In3AlO6 (R3) was studied in PBE, where its average electron effective mass equals 0.22 m₀. Within PBE, BaPbSn2O6 (P4/mmm) (-2% uniaxial strain along [110]) is found to have an average electron effective mass of 0.21 m₀. Experimentally, SrTiO3 (phase not stated) has an electron mass of 4.9 m_e (5.3e+20 carriers per cm³, 4.2 K, density-of-states, all ellipsoids, n-type hydrogen-reduced, magnetic susceptibility). Within PBEsol, SrTiO3 (strontium titanate) (No. 194) is found to have an average electron effective mass of 0.62 m₀. Tl3BiSbCl9 (No. 156) was studied in RPBE, where its average electron effective mass equals 0.94 m₀. Sr2CaGa3Sn3H3 (No. 146) was studied in PBE, where its average electron effective mass equals 0.31 m₀. ordered Sn0.5Si0.5O2 (No. 216) was studied in PBE, where its average electron effective mass equals 0.46 m₀. Y2Sc2InN5 (No. 160) was studied in AM05, where its average electron effective mass equals 0.33 m₀. Within r2SCAN, ordered Ga0.25Al0.75As (No. 8) ([001]–[010] shear strain: +4.5%) is found to have an average electron effective mass of 0.17 m₀. GeSi2N4 (Pm) (+0.8% biaxial strain in the (001) plane) was studied in GFN1-xTB (tight binding), where its average electron effective mass equals 0.86 m₀. Within PBE, α-V2O5 (Pmmn) (+3% biaxial strain in the (100) plane, other dimensions held) is found to have an average electron effective mass of 3.39 m₀. Cs2PbSnBr6 (No. 225) (-0.8% [001] uniaxial strain) was studied in r2SCAN (remark: doubtful: the result may have an error that comes from the set-up or the analysis), where its average electron effective mass equals 0.19 m₀. Al2AsP (R3m) was studied in PBEsol, where its average electron effective mass equals 0.31 m₀. CsNbWO6 (No. 74) (biaxial ε_∥ = +3%, (100) plane) was studied in PBEsol, where its average electron effective mass equals 0.84 m₀. CuBiBr4 (No. 65) was studied in r2SCAN, where its average electron effective mass equals 0.36 m₀. Experimentally, HgTe (F-43m) has an electron mass of 0.029 m_e (5.1e+17 carriers per cm³, 300 K, at Fermi level, degenerate n-type, transverse magnetic field thermopower). cinnabar mercury telluride (biaxial ε_∥ = -2%, (0001) plane) was studied in r2SCAN (remark: doubtful), where its average electron effective mass equals 0.26 m₀. ZnTiO3 (zinc metatitanate) (No. 167) was studied in PBEsol (remark: doubtful), where its average electron effective mass equals 1.06 m₀. Within PBEsol, CdPtH6 (No. 148) (under 3 GPa pressure) is found to have an average electron effective mass of 0.40 m₀. Within r2SCAN, ordered CsCaCl1.5Br1.5 (No. 25) (remark: doubtful: the result may have an error that comes from the set-up or the analysis) is found to have an average electron effective mass of 0.58 m₀. CdAl2O4 (cadmium aluminate) (No. 62) was studied in PBE, where its average electron effective mass equals 0.29 m₀. Pb2AlNbO6 (No. 123) was studied in PBEsol (remark: doubtful), where its average electron effective mass equals 0.41 m₀. Sr3HfTi2O9 (No. 123) (+2.4% [001] uniaxial strain) was studied in PBEsol, where its average electron effective mass equals 0.60 m₀. Within PBE, CdZn2Se3 (No. 156) is found to have an average electron effective mass of 0.07 m₀. Cs3La3Si2Br4 (No. 9) was studied in PBE+D3(BJ) (remark: doubtful), where its average electron effective mass equals 0.82 m₀. ordered GaP0.625As0.375 (No. 6) was studied in PBE, where its average electron effective mass equals 0.14 m₀. ScPb2TaO6 (Pmm2) was studied in PBEsol, where its average electron effective mass equals 0.32 m₀. Within PBEsol+D3(BJ), Cs4SeS4 (No. 215) is found to have an average electron effective mass of 2.80 m₀. NaBiPb2O6 (No. 99) was studied in mBJ, where its average electron effective mass equals 0.32 m₀. ordered In0.5Ga0.5BN2 (No. 111) was studied in PBE, where its average electron effective mass equals 0.26 m₀. AuCu2I3 (No. 156) was studied in PBEsol, where its average electron effective mass equals 0.10 m₀. rhombohedral BiAlO3 was studied in r2SCAN+D4, where its average electron effective mass equals 0.38 m₀. Within RPBE, Ruddlesden-Popper Sr2ZrO4 (I4/mmm) (+1.6% biaxial strain in the (001) plane) (remark: doubtful) is found to have an average electron effective mass of 0.58 m₀. Within PBE, ordered Rb0.5Li0.5F (No. 15) is found to have an average electron effective mass of 0.54 m₀.